Calculated properties

## SiHBr2(ads) → SiHBr(ads) + Br(ads) on Si-terminated NbSi2(10-12)
harmonic transition-state theory on RPBE//rev-vdW-DF2 results
remark: no saddle, as the path falls straight to the products
200 °C forward rate constant, log10(k/s⁻¹): 11.4
300 °C forward rate constant, log10(k/s⁻¹): 11.6
400 °C forward rate constant, log10(k/s⁻¹): 11.7
base-10 logarithm of the per-site reverse rate constant in s⁻¹ at 300 °C and unit coverages: 5.6

## bond scission of adsorbed CH3C(CH2)CHC(CH3)CH2O that gives CH3C(CH)CHC(CH3)CH2O* and H* on ruthenium (10-11)
harmonic transition-state theory on r2SCAN+rVV10//rev-vdW-DF2 results
remark: the same calculation in rev-vdW-DF2 missed its lab check on barriers
200 °C forward rate constant, log10(k/s⁻¹): 8.7
300 °C forward rate constant, log10(k/s⁻¹): 9.4
400 °C forward rate constant, log10(k/s⁻¹): 9.9
base-10 logarithm of the per-site reverse rate constant in s⁻¹ at 300 °C and unit coverages: 3.3

## the reaction CH3CH2C* → CH3CHC* + H* on Al-terminated γ-TiAl(110)
harmonic transition-state theory on rev-vdW-DF2 results
remark: this method missed its lab check on barriers
200 °C forward rate constant, log10(k/s⁻¹): 4.5
300 °C forward rate constant, log10(k/s⁻¹): 5.9
400 °C forward rate constant, log10(k/s⁻¹): 6.9
base-10 logarithm of the per-site reverse rate constant in s⁻¹ at 300 °C and unit coverages: 4.7

## bond scission of adsorbed NH2NH that gives NH2N* and H* on iridium (111)
harmonic transition-state theory on optB88-vdW//rev-vdW-DF2 results
remark: the same calculation in rev-vdW-DF2 missed its lab check on barriers
200 °C forward rate constant, log10(k/s⁻¹): 1.5
300 °C forward rate constant, log10(k/s⁻¹): 3.6
400 °C forward rate constant, log10(k/s⁻¹): 5.1
base-10 logarithm of the per-site reverse rate constant in s⁻¹ at 300 °C and unit coverages: 2.7

## surface reaction hfac(ads) + HCOOH(ads) → Hhfac(ads) + HCOO(ads) on Cu(111), Hhfac: hexafluoroacetylacetone (enol), hfac: hexafluoroacetylacetonate
harmonic transition-state theory on optB88-vdW//rev-vdW-DF2 results
remark: the same calculation in rev-vdW-DF2 missed its lab check on barriers
base-10 logarithm of the per-site forward rate constant in s⁻¹ at 200 °C and unit coverages: 11.5
base-10 logarithm of the per-site forward rate constant in s⁻¹ at 300 °C and unit coverages: 11.4
base-10 logarithm of the per-site forward rate constant in s⁻¹ at 400 °C and unit coverages: 11.3
base-10 logarithm of the per-site reverse rate constant in s⁻¹ at 300 °C and unit coverages: 9.8

## the reaction CH3C* → CH3* + C* on Al-terminated RuAl(100)
harmonic transition-state theory on rev-vdW-DF2 results
remark: this method missed its lab check on barriers
200 °C forward rate constant, log10(k/s⁻¹): 0.8
300 °C forward rate constant, log10(k/s⁻¹): 3.1
400 °C forward rate constant, log10(k/s⁻¹): 4.7
base-10 logarithm of the per-site reverse rate constant in s⁻¹ at 300 °C and unit coverages: 1.0

## bond scission of adsorbed MoHO2Cl that gives MoO2Cl* and H* on molybdenum (110)
harmonic transition-state theory on RPBE//rev-vdW-DF2 results
remark: the barrier may be too low, as DFT didn't follow the whole path
200 °C forward rate constant, log10(k/s⁻¹): 5.1
300 °C forward rate constant, log10(k/s⁻¹): 6.5
400 °C forward rate constant, log10(k/s⁻¹): 7.4
base-10 logarithm of the per-site reverse rate constant in s⁻¹ at 300 °C and unit coverages: 6.3

## the reaction Ru(tmm)(CO)2* → Ru(tmm)(CO)* + CO* on Ru/Si-terminated CsCl-type RuSi(110), tmm: trimethylenemethane
harmonic transition-state theory on RPBE//rev-vdW-DF2 results
200 °C forward rate constant, log10(k/s⁻¹): 9.1
300 °C forward rate constant, log10(k/s⁻¹): 9.8
400 °C forward rate constant, log10(k/s⁻¹): 10.2
base-10 logarithm of the per-site reverse rate constant in s⁻¹ at 300 °C and unit coverages: 5.9

## reaction Ir(C2H4)2(Cp)* → Ir(C2H4)(Cp)* + C2H4* on Al/Ir-terminated IrAl(110)
harmonic transition-state theory on RPBE//rev-vdW-DF2 results
remark: only an estimate, as no saddle converged; the reactant is unbound in this method, so this means little
200 °C forward rate constant, log10(k/s⁻¹): -6.5
300 °C forward rate constant, log10(k/s⁻¹): -2.9
400 °C forward rate constant, log10(k/s⁻¹): -0.3

## Mo(HCl)(NH2)* → Mo(NH2)* + HCl* on the Mo/N-terminated β-Mo2N(001) surface
harmonic transition-state theory on rev-vdW-DF2 results
remark: this method missed its lab check on barriers; only an estimate, as no saddle converged; further bonds break past the saddle
200 °C forward rate constant, log10(k/s⁻¹): 9.2
300 °C forward rate constant, log10(k/s⁻¹): 9.9
400 °C forward rate constant, log10(k/s⁻¹): 10.4
base-10 logarithm of the per-site reverse rate constant in s⁻¹ at 300 °C and unit coverages: 10.2

## H2O* + O* → 2 OH* on the Rh(111) surface
harmonic transition-state theory on RPBE//rev-vdW-DF2 results
remark: a lower minimum lies just before the saddle
base-10 logarithm of the per-site forward rate constant in s⁻¹ at 200 °C and unit coverages: 6.7
base-10 logarithm of the per-site forward rate constant in s⁻¹ at 300 °C and unit coverages: 7.7
base-10 logarithm of the per-site forward rate constant in s⁻¹ at 400 °C and unit coverages: 8.5

## H* + Ta(CH3)3Cl2* → HCl* + Ta(CH3)3Cl* on Al-terminated Al3Ta(110)
harmonic transition-state theory on RPBE//rev-vdW-DF2 results
remark: an adsorbed state has a lower form, perhaps behind a barrier; only an estimate, as no saddle converged
base-10 logarithm of the per-site forward rate constant in s⁻¹ at 200 °C and unit coverages: 0.5
base-10 logarithm of the per-site forward rate constant in s⁻¹ at 300 °C and unit coverages: 2.4
base-10 logarithm of the per-site forward rate constant in s⁻¹ at 400 °C and unit coverages: 3.8

## dissociation of surface-bound cyclo[CH2CH2CH2CHCH] into cyclo[CH2CH2CHCHCH]* and H* on Mo5Si3(110) terminated by Si
harmonic transition-state theory on r2SCAN+rVV10//rev-vdW-DF2 results
remark: the same calculation in rev-vdW-DF2 missed its lab check on barriers
200 °C forward rate constant, log10(k/s⁻¹): 4.2
300 °C forward rate constant, log10(k/s⁻¹): 5.7
400 °C forward rate constant, log10(k/s⁻¹): 6.8
base-10 logarithm of the per-site reverse rate constant in s⁻¹ at 300 °C and unit coverages: 7.9
log₁₀ of the surface reaction probability per collision from the gas phase at 300 °C: 0.0

## the reaction CH3CHCH3* → CH3CCH3* + H* on Si-terminated NiSi2(111)
harmonic transition-state theory on r2SCAN+rVV10//rev-vdW-DF2 results
remark: the same calculation in rev-vdW-DF2 missed its lab check on barriers
200 °C forward rate constant, log10(k/s⁻¹): -5.5
300 °C forward rate constant, log10(k/s⁻¹): -2.3
400 °C forward rate constant, log10(k/s⁻¹): 0.0
base-10 logarithm of the per-site reverse rate constant in s⁻¹ at 300 °C and unit coverages: 6.9

## reaction Al(C2H5)3Cl* + CoCl* → Al(C2H5)2Cl* + Co(C2H5)Cl* on the Al/Co-terminated CoAl(110) surface
harmonic transition-state theory on r2SCAN+rVV10//rev-vdW-DF2 results
remark: the same calculation in rev-vdW-DF2 missed its lab check on barriers; the energy of spin polarization is rev-vdW-DF2's; the program warned about an electronic state; may be too high, as its change with spin is borrowed; the path may rise further; the barrier may be far too high, as the path may not begin at the reactant's lowest pose; only an estimate, as no saddle converged; the slab's lower magnetic state isn't used; further bonds break past the saddle
base-10 logarithm of the per-site forward rate constant in s⁻¹ at 200 °C and unit coverages: -1.5
base-10 logarithm of the per-site forward rate constant in s⁻¹ at 300 °C and unit coverages: 1.4
base-10 logarithm of the per-site forward rate constant in s⁻¹ at 400 °C and unit coverages: 3.4
base-10 logarithm of the per-site reverse rate constant in s⁻¹ at 300 °C and unit coverages: -3.2

## F atom transfer from adsorbed SiFI2 to the Si-terminated C54-TiSi2(111) surface, leaving SiI2*
harmonic transition-state theory on rev-vdW-DF2 results
remark: this method missed its lab check on barriers
200 °C forward rate constant, log10(k/s⁻¹): 7.2
300 °C forward rate constant, log10(k/s⁻¹): 8.2
400 °C forward rate constant, log10(k/s⁻¹): 8.9
base-10 logarithm of the per-site reverse rate constant in s⁻¹ at 300 °C and unit coverages: 10.0

## the reaction CH3C(CH3)NH* → CH3C(CH3)N* + H* on W(110)
harmonic transition-state theory on rev-vdW-DF2 results
remark: this method missed its lab check on barriers
200 °C forward rate constant, log10(k/s⁻¹): 8.2
300 °C forward rate constant, log10(k/s⁻¹): 9.1
400 °C forward rate constant, log10(k/s⁻¹): 9.8
base-10 logarithm of the per-site reverse rate constant in s⁻¹ at 300 °C and unit coverages: -1.2
log₁₀ of the surface reaction probability per collision from the gas phase at 300 °C: 0.0

## Cl atom transfer from adsorbed SiBrCl2 to the Si-terminated (112) surface of tetragonal MoSi2, leaving SiBrCl*
harmonic transition-state theory on r2SCAN+rVV10//rev-vdW-DF2 results
remark: the same calculation in rev-vdW-DF2 missed its lab check on barriers; the saddle is mainly another motion than the bond's breaking
200 °C forward rate constant, log10(k/s⁻¹): 9.7
300 °C forward rate constant, log10(k/s⁻¹): 10.1
400 °C forward rate constant, log10(k/s⁻¹): 10.4
base-10 logarithm of the per-site reverse rate constant in s⁻¹ at 300 °C and unit coverages: 6.7

## reaction AlH2(hfac)* → AlH(hfac)* + H* on Al-terminated θ-CuAl2(001), hfac: hexafluoroacetylacetonate
harmonic transition-state theory on optB88-vdW//rev-vdW-DF2 results
remark: the same calculation in rev-vdW-DF2 missed its lab check on barriers
200 °C forward rate constant, log10(k/s⁻¹): 6.7
300 °C forward rate constant, log10(k/s⁻¹): 7.8
400 °C forward rate constant, log10(k/s⁻¹): 8.7
base-10 logarithm of the per-site reverse rate constant in s⁻¹ at 300 °C and unit coverages: 7.4
log₁₀ of the surface reaction probability per collision from the gas phase at 300 °C: 0.0

## *Ti(NH2)F + *H → *Ti(NH2) + *HF on the mixed N/Ti-terminated TiN(100) surface
harmonic transition-state theory on RPBE//rev-vdW-DF2 results
remark: freeing the products takes more than this barrier; a much lower path may exist; a reactant or product has no intact minimum
base-10 logarithm of the per-site forward rate constant in s⁻¹ at 200 °C and unit coverages: -13.2
base-10 logarithm of the per-site forward rate constant in s⁻¹ at 300 °C and unit coverages: -8.6
base-10 logarithm of the per-site forward rate constant in s⁻¹ at 400 °C and unit coverages: -5.3

## the reaction RhCl3* → RhCl2* + Cl* on Si-terminated MnP-type RhSi(011) (axes b < a < c)
harmonic transition-state theory on r2SCAN+rVV10//rev-vdW-DF2 results
remark: the same calculation in rev-vdW-DF2 missed its lab check on barriers; the barrier may be too low, as DFT didn't follow the whole path; it probably has a faster way to split
200 °C forward rate constant, log10(k/s⁻¹): 8.0
300 °C forward rate constant, log10(k/s⁻¹): 8.9
400 °C forward rate constant, log10(k/s⁻¹): 9.5
base-10 logarithm of the per-site reverse rate constant in s⁻¹ at 300 °C and unit coverages: 1.0
log₁₀ of the surface reaction probability per collision from the gas phase at 300 °C: 0.0

## elementary step *SiI3OC(CH3)(CHC(CH3)(O)) → *SiI2OC(CH3)(CHC(CH3)(O)) + *I on the Si termination of IrSi(011) (cell axes b < a < c)
harmonic transition-state theory on optB88-vdW//rev-vdW-DF2 results
remark: the same calculation in rev-vdW-DF2 missed its lab check on barriers; a lower, chelated state may have been missed; the barrier may be too low, as DFT didn't follow the whole path
200 °C forward rate constant, log10(k/s⁻¹): 10.2
300 °C forward rate constant, log10(k/s⁻¹): 10.7
400 °C forward rate constant, log10(k/s⁻¹): 11.0

## bond scission of adsorbed CH3CO that gives CH2CO* and H* on cobalt (0001)
harmonic transition-state theory on r2SCAN+rVV10//rev-vdW-DF2 results
remark: the same calculation in rev-vdW-DF2 missed its lab check on barriers
200 °C forward rate constant, log10(k/s⁻¹): 4.6
300 °C forward rate constant, log10(k/s⁻¹): 6.0
400 °C forward rate constant, log10(k/s⁻¹): 7.0
base-10 logarithm of the per-site reverse rate constant in s⁻¹ at 300 °C and unit coverages: 7.0

## bond scission of adsorbed CH2CHCHC that gives CHCHCHC* and H* on nickel (111)
harmonic transition-state theory on r2SCAN+rVV10//rev-vdW-DF2 results
remark: the same calculation in rev-vdW-DF2 missed its lab check on barriers
200 °C forward rate constant, log10(k/s⁻¹): 7.6
300 °C forward rate constant, log10(k/s⁻¹): 8.6
400 °C forward rate constant, log10(k/s⁻¹): 9.2
base-10 logarithm of the per-site reverse rate constant in s⁻¹ at 300 °C and unit coverages: 7.2